Formula; System; Functional; Remark; Result
clean RuAl(110) slab; "surface Ru atom (bonded to 6 Al and 4 Ru, and to 2 C of the adsorbate; 0.2 Å above the adsorbate-free surface's top heavy atom) beside intact adsorbed NiCp2, 1.00 nm⁻² coverage"; RPBE ΔSCF on r²SCAN+rVV10 geometries; "its lab check passed, but had no case like this; partly dissociated, with a bond stretched by over 18%"; Ru 3d5/2 chemical shift referenced to the substrate's own Ru 3d5/2 line 0.25 eV
the gas-phase dissociative electron attachment e⁻ + i-C4H10 → iPr + CH3⁻; parent molecule: isobutane; r²SCAN-D4//ωB97X-D3(BJ); not checked against measurements; thermochemical onset at 0 K 3.41 eV
the reaction CH3N* → CH3* + N* on Al/Co-terminated CoAl(110); -; harmonic transition-state theory on RPBE//rev-vdW-DF2; -; "log10 k_f(200 °C) in s⁻¹ -4.4; log10 k_f(300 °C) in s⁻¹ -1.2; log10 k_f(400 °C) in s⁻¹ 1.0; log10 of the site-normalized backward rate constant in s⁻¹ at unit coverages, 300 °C -0.3"
gaseous AlCl(PH3); name: chloro(phosphine)aluminium; ωB97M-V//ωB97X-D3(BJ); not checked against measurements; "IP_vert 8.47 eV; adiabatic ionization energy 7.73 eV; adiabatic electron affinity EA_ad 0.03 eV; anion vertical electron detachment energy (VEDE) 0.42 eV"
BHF adsorbed on Ir(211); -; rev-vdW-DF2; some starts fell apart, so it may be short-lived; "total net Bader charge summed over the adsorbate atoms 0.06 e; adsorption-induced work function shift Δφ for a surface area of 1.09 nm² per adsorbate 0.35 eV; wavenumber of the stiffest harmonic adsorbate mode 2418 1/cm"
uncharged aqueous species [Hf(C4H3O6)(OH)(H2O)3]; "capped octahedral, singlet, ligand bound by 1 alcohol O and 2 carboxyl O, protonated at alcohol O; ligand, in any protonation state: L-tartrate"; B3LYP-D4/C-PCM with no outer waters; -; "O–H bond length for the most positively charged H 0.972 Å; zero-point energy (ZPE) 436.5 kJ/mol; CN_Hf 7"
melt-quenched amorphous InGaZnO4 (quench rate 270 K/ps); "Ga atom (bonded to 4 O; 3.42 Å from the defect) at interstitial H (charge +1; as a hydroxyl; nearest metals Zn at 2.6 Å, In at 2.6 Å, In at 2.7 Å, Ga at 3.4 Å and Ga at 3.4 Å)"; r2SCAN; "not checked against measurements; a learned potential made the glass; without the cell's charged background, about 0.2 eV higher per unit of positive charge; with the core hole its sign may differ"; "Ga 1s XPS binding energy shift (initial-state approximation) referenced to the mean of all Ga sites in the defect-free film -0.23 eV; ΔE_B(Ga 1s, initial state) with respect to the same site in the defect-free cell 0.00 eV"
platinum adatom on free-standing single-layer 1T-HfS2; -; HSE06; -; "stable charge state at midgap Fermi level 0.00 e; maximum stable defect charge q_max 1 e; stable charge state, min. 0.00 e"
MgO; oxygen vacancy adjacent to a magnesium vacancy, lowest-energy configuration for each charge state; HSE06; "the supercell may bias an open shell's anisotropy; not checked against measurements"; "P_min (q = -1, E_F at VBM), lowest principal value of the elastic dipole tensor P_ij (P > 0 for expansion) 1.6 eV; second-largest principal value of the elastic dipole tensor P_ij at q = -1 with the Fermi level at the valence band edge (positive sign for expansion) 4.6 eV; maximum principal elastic dipole, charge -1, E_F − E_VBM = 0 (positive for expansion) 4.6 eV"
Ru(0001) (clean surface); "tricarbonyl(2,3-dimethylbutadiene)ruthenium adsorbed on a full inhibitor layer of acetylacetone (enol) (bound by Hacac → C5H7O2* + ½ H2; 2.5 per nm²), 1.57 nm² periodic slab, gas held at 10 Pa"; transition-state theory on rev-vdW-DF2//r²SCAN+rVV10; "not checked against measurements; it binds more strongly between the inhibitors; rates may be too high at low temperature; with estimated vibrations"; common logarithm of the fraction of sites occupied by the intact molecule at equilibrium at 250 °C, disregarding reactions -9.0
ZnO; zinc vacancy adjacent to substitutional magnesium on the zinc site, charge 0, spin 1, about C1 symmetry, nucleus: Zn with 4 O at 1.94 to 2.01 Å, 5.31 Å from the atom with the most spin; DD-PBE0 on HSE06 geometries; the isotropic part lacks core polarization; "⁶⁷Zn isotropic hyperfine interaction A_iso -8.88 MHz; axial hyperfine parameter b(⁶⁷Zn) (where A∥ = a + 2b) -0.84 MHz"
gas-phase formation of MoH(O)Cl3 and Al(CH3)2Cl from MoOCl4 and AlH(CH3)2 via ligand exchange; -; transition-state theory with Eckart tunneling on PW6B95-D3(BJ)//ωB97X-D3(BJ); "not checked against measurements; in ωB97M-V at 300 °C it's limited by collisions, so only an upper bound; a lower saddle may exist; overstated, as the saddle lies below the reactants"; "decadic logarithm of the reaction rate constant in cm³ per molecule per second at 100 °C in the high-pressure limit -9.5; decadic logarithm of the reaction rate constant in cm³ per molecule per second at 200 °C in the high-pressure limit -9.4; decadic logarithm of the reaction rate constant in cm³ per molecule per second at 300 °C in the high-pressure limit -9.4; decadic logarithm of the reaction rate constant in cm³ per molecule per second at 400 °C in the high-pressure limit -9.4"